Simulation summary

Compound & Symmetry & Case & Theory & Remark & Result \\
\hline
bixbyite In$_{2}$O$_{3}$ & - & molybdenum–oxygen defect pair ($\mathrm{Mo_{In}}$–$\mathrm{O_{i}}$), charge 0, C1 symmetry, local vibrational mode: the 3rd highest of 6, mostly of atoms other than the defect's O & PBEsol at r2SCAN's lattice & its lab check passed, but had no case like this & harmonic vibrational frequency 651 1/cm \\
Rh(CH2CHCH) adsorbed on Al/Rh-terminated RhAl(110) precovered with 11.9 Al per nm² & - & 1.01 nm² cell & rev-vdW-DF2 & - & closest Rh(ads)–Al(surf) contact 2.45 Å; shortest adsorbate-surface Rh-Rh bond length 2.99 Å; closest C(ads)–Al(surf) contact 2.01 Å; maximum Rh–C bond distance in the adsorbate 2.39 Å; maximum C–H bond distance in the adsorbate 1.11 Å; longest carbon-carbon bond length in the adsorbate 1.50 Å \\
a-InZnO (In:Zn = 1:2) & - & In atom (bonded to 6 O; 3.78 Å from the defect) at an O vacancy holding two H (charge 0; as two H on metals; the missing O was bonded to 2 In and 2 Zn; nearest metals Zn at 1.9 Å, In at 2.4 Å, Zn at 2.6 Å, In at 2.8 Å and Zn at 3.0 Å) & r2SCAN & such values missed their lab check, which had only other elements; a learned potential made the glass & quadrupole coupling constant C_Q of ¹¹⁵In -173 MHz; asymmetry parameter of the nuclear quadrupole interaction 0.60 \\
product complex of the gas-phase ligand exchange Co(tmeda)Cl2 + Al(CH3)3 → Co(tmeda)(CH3)Cl + Al(CH3)2Cl & - & quartet; tmeda: tetramethylethylenediamine & ωB97X-D3(BJ) & - & S − S(separated reactants) at 298 K and 1 bar -179.4 J/(mol K); length of the extra chlorine-aluminum bond connecting the two reaction partners 2.31 Å; Mayer bond order of the additional Cl–Al bond between the two reactants 0.58; overall charge on the first reactant's atoms by Hirshfeld (stockholder) partitioning 0.31 e; N$_{α}$ − N$_{β}$ on the first reactant fragment 2.86 \\
hydroxylated m-HfO$_{2}$(001) surface at a bridging OH coverage of 7.6 nm⁻² & - & band of the antisymmetric Hf-O stretch of OH bonded to two Hf (3 modes per cell) at the reacting site after the step O-H* + HfCl4 → O-HfCl3* + HCl, 1.1 nm² cell & rev-vdW-DF2 & such values missed their lab check in r2SCAN+rVV10; the product may have lower forms; less sure, as it couples to atoms that were held & harmonic band position averaged over modes with intensities as weights 542 1/cm \\
amorphous In-Ga oxide (In:Ga = 1:2) & - & O atom (bonded to 1 In and 2 Ga; 2.48 Å from the defect) at an O vacancy with two H 3.5 and 4.1 Å away (charge 0; as two H on metals; the missing O was bonded to 1 In and 2 Ga; the metals nearest to the vacant site are Ga at 2.0 Å, In at 2.0 Å, Ga at 2.3 Å, In at 3.0 Å and In at 3.5 Å) & HSE06 on r2SCAN geometries & such values missed their lab check; a learned potential made the glass & oxygen-17 quadrupolar coupling C_Q 5.36 MHz \\
gas-phase protolysis RuCp2 + CH3SH → Ru(CH3S)Cp + CpH & - & - & transition-state theory with Eckart tunneling on ωB97M-V//ωB97X-D3(BJ) & this method missed its lab check on rates; part of the path wasn't followed, so the barrier may be higher & log10 of the reaction efficiency k/k$_{coll}$ at 100 °C in the high-pressure limit -29.7; log10 of the reaction efficiency k/k$_{coll}$ at 200 °C in the high-pressure limit -24.3; log10 of the reaction efficiency k/k$_{coll}$ at 300 °C in the high-pressure limit -20.7; log10 of the reaction efficiency k/k$_{coll}$ at 400 °C in the high-pressure limit -18.2 \\
(111) surface of CoSi$_{2}$, terminated by a Si-Co-Si trilayer and initially bare, after adsorbing 16.4 N per square nanometre & - & removal of one surface atom as Co(g), 1.10 nm² cell & RPBE//r2SCAN+rVV10 & not checked against measurements; a rebuilt layer, which a real surface needn't reach; an upper bound; r2SCAN+rVV10's magnetism here may be an artefact & E$_{removal}$ (easiest site found, any ligands from the surface) 4.37 eV \\
elementary step HCOOH* → HCOO* + H* on EtCp-covered Ru(10$\bar{1}$5) (1.8 EtCp nm⁻²) & - & 1.69 nm² cell & RPBE//rev-vdW-DF2 & an adsorbed state may be short-lived & barrier height from the adsorbed reactant to the transition state 0.36 eV \\
reaction Ir(CH2CHCHCH2)(Cp)* → Ir(cyclo[CCHCHCHCH])(CH2CHCHCH2)* + H* on Ir(111) precovered with 5.6 NH per nm² & - & 1.61 nm² cell & RPBE//rev-vdW-DF2 & the layer rearranges into a lower form than its reference; the layer has a lower arrangement that the search missed; counts from the reactant's rearranged layer; the top may be too high, as its layer is in a higher form than the reactant's; the search may have missed a lower arrangement of the layer; the reactant is unbound in this method, so this means little & barrier height from the adsorbed reactant to the transition state 1.21 eV \\
FE PbZr$_{0.5}$Ti$_{0.5}$O$_{3}$ (tetragonal, P4mm, (001) orientation) contacted on both sides by TiC(001) electrodes shorted together & - & 17 cation planes thick, ending in (Zr,Ti)O2, ordered alloy, rock-salt TiC strained to fit the film, abrupt single-domain model & LDA on r2SCAN+rVV10 geometries & the same calculation in HSE06 missed its lab check; the electrode is strained by up to 7.7%; carriers spilled into the film in r2SCAN+rVV10, so barriers and fields reflect a pinned band edge, not the interface & electron barrier Φ$_{e}$ at the interface with negative bound polarization charge 0.84 eV; electron barrier height for polarization directed toward the interface -0.21 eV; Schottky barrier for holes Φ$_{Bp}$ (P away from the contact) 1.52 eV; hole barrier height for polarization directed toward the interface 2.57 eV \\
MoC & P$\bar{6}$m2, no. 187 & lanthanum incorporated on the molybdenum sublattice ($\mathrm{La_{Mo}}$), rich limits set by the pure elements or spontaneous vacancies, ignoring other compounds & PBEsol on r2SCAN geometries & not checked against measurements & solution energy of La under Mo-rich conditions, relative to bulk La 6.02 eV; solution energy of La under C-rich conditions, relative to bulk La 5.57 eV \\
GaP & - & antisite gallium on the phosphorus sublattice ($\mathrm{Ga_{P}}$), in its lowest form at each charge & r2SCAN & not checked against measurements & (1-/2-) defect level above the top of the valence band 0.95 eV; pressure coefficient of the energy separation from the VBM up to the (-1/-2) level 5 meV/GPa; ∂(E$_{CBM}$ − ε(-1/-2))/∂P -24 meV/GPa \\
low-cristobalite SiO$_{2}$(101) (single-silanol coverage: 4.9 nm⁻²) & - & band of the wag of NH2 bonded to Hf and N (mixed with the bend of OH bonded to Hf and Si; one mode per cell) at the reacting site after the step O-HfCl3* + N2H4 → O-HfCl2(NHNH2)* + HCl (earlier: HfCl4 binds at O-H and loses Cl as HCl), 1.6 nm² cell & r2SCAN+rVV10 & not checked against measurements; the product may have lower forms & out-of-plane IR intensity per cell 140 km/mol \\
Ni$_{3}$Si & Pm$\bar{3}$m, no. 221 & lithium diffusing interstitially & PBEsol on r2SCAN geometries & not checked against measurements & migration energy in the (001) plane 0.34 eV; E$_{m}$ (3D) 0.62 eV; transition-state solution energy of Li, highest saddle, vs. elemental bulk Li 3.96 eV \\
amorphous mixed oxide of indium, gallium and zinc in the atomic proportions 5:1:3 & - & In atom (bonded to 6 O at 2.15 to 2.28 Å), defect-free, quenched sample 5 & LAK on r2SCAN geometries & such values missed their lab check, which had only other elements; a learned potential made the glass; the sign means little, as η is near 1 & quadrupole coupling constant C_Q of ¹¹⁵In -74 MHz \\
the reaction Ti(CH3)Cl3* → Ti(CH2)Cl3* + H* on Al-terminated γ-TiAl(110) precovered with 3.7 CH3CH(CH2)CH3 per nm² & - & 1.37 nm² cell & optB88-vdW//rev-vdW-DF2 & the same calculation in rev-vdW-DF2 missed its lab check on clean surfaces' barriers; the layer rearranges into a higher form than its reference, and a lower one may exist; the barrier may be too high, as the path starts above the reactants' lowest state; the surface itself rearranges; may include a further rebuilding of the surface & barrier height from the adsorbed reactant to the transition state 0.54 eV \\
BN & F-43m & O migration by the vacancy mechanism, path: the lowest for long-range travel, on N's site, paired with a vacancy of N, charge +2 & PBEsol & the pair may not be bound; a rival form or path lies close; not checked against measurements & activation volume for migration (positive when the barrier increases with pressure) 4.3 Å3; dE_m/dε for in-plane biaxial strain, (001) plane (ε > 0 in tension, min. over orientations) -348 meV/%; strain derivative of the migration barrier for biaxial strain in the (001) plane (tensile positive), maximum over orientations 131 meV/%; min. dE_m/dε over orientations (uniaxial stress ∥ [110], tensile ε > 0) -215 meV/%; maximum strain derivative of the migration barrier over orientations, uniaxial stress along [110] (tensile strain positive) 165 meV/% \\
clean Al(111) & - & Cl atom (bonded to W, and to Al of the surface; one of 4 alike) of intact adsorbed WCl5, coverage 0.91 per nm² & RPBE ΔSCF on r2SCAN+rVV10 geometries & its lab check passed, but had no case like this; may be in another magnetic state & Cl 2p3/2 binding energy (referenced to the Fermi level, calibrated to one measured line) 198.49 eV \\
GaN in the P63mc structure containing 6.1×10²⁰ phosphorus impurities per cubic centimeter on 1.39% of the nitrogen lattice positions & - & periodic array of neutral dopants, at the undoped r2SCAN lattice, no spin-orbit coupling & r2SCAN & the same calculation in HSE06 missed its lab check; other states lie between the host-like edges & calculated bandgap shift upon doping, measured between the host-like band edges -0.004 eV \\
NH$_{2}$/NH-terminated β-Si$_{3}$N$_{4}$(10$\bar{1}$0) (4.5 NH$_{2}$/nm², 4.5 NH/nm²) & - & etch step (*N)3Si(NH2) + HF(g) + H2O(g) → (*N)3SiF + H2O(g) + NH3(g) (HF replacing NH2, with H2O as the proton's relay), 1.32 nm² cell & HSE06-D3(BJ)//r2SCAN+rVV10 with a ωB97M-V cluster correction & r2SCAN+rVV10 missed its lab check on barriers; a proton is already shared or passed in the adsorbed state & barrier height ΔE‡ above the adsorbed pre-reaction complex 0.82 eV \\
bare TiN(100) surface & - & band of the symmetric Si-C stretch of CH3 bonded to Si (one mode per cell) at the reacting site after the step SiMe3Cl → SiMe3* + Cl*, 1.2 nm² cell & r2SCAN+rVV10 & the product may have lower forms & mean bond length ⟨r⟩ of the stretching bonds 1.884 Å; longitudinal interatomic force constant (Cartesian IFC) of the bond 13.1 eV/Å² \\
a-GaZnO (Ga:Zn = 1:2) & - & O atom (bonded to 2 Ga and 1 Zn; 3.68 Å from the defect) at interstitial H (charge -1; as a hydroxyl; nearest metals Zn at 2.3 Å, Zn at 2.4 Å, Zn at 2.4 Å, Zn at 2.7 Å and Ga at 2.9 Å) & LAK on r2SCAN geometries & such values missed their lab check; a learned potential made the glass; it may ionize in a larger cell; metals trap two of the electrons, and in HSE06 such forms are almost never as stable as charge +1; includes a lasting rearrangement of the glass & oxygen-17 quadrupolar coupling C_Q 4.62 MHz \\
4H-SiC (0001) bearing a single OH on each uppermost Si atom & - & ordered monolayer of the silanetriol C11H27NO3Si (O-H* + R-Si(OH)3 → O-Si(OH)2R* + H2O, R = 11-aminoundecyl), 4.07 molecules per nm², 1 per cell & rev-vdW-DF2 & this kind of calculation missed its lab check; on the hexagonally stacked one of this polytype's two terraces; such tilts were far too large; the silanes aren't cross-linked & chain tilt angle from the surface normal 43 ° \\